Calculated properties

According to PBEsol on r2SCAN+rVV10 geometries, a shorted capacitor of polar (Pca21) Hf0.5Zr0.5O2 (001) between N-ended TiN(111) electrodes (8 cation planes thick, ordered alloy, rock-salt TiN strained to fit the film, abrupt single-domain model, polarization counted from cubic fluorite, with 1/2 O added for each outermost cation at its top interface, at the bottom electrode) (remark: the same calculation in r2SCAN+rVV10 missed its lab check; an electrode reconstructed; includes any change in the interface's bonding) has a change in the electron barrier on polarization switching (pointing away from the electrode minus toward it) of -2.00 eV.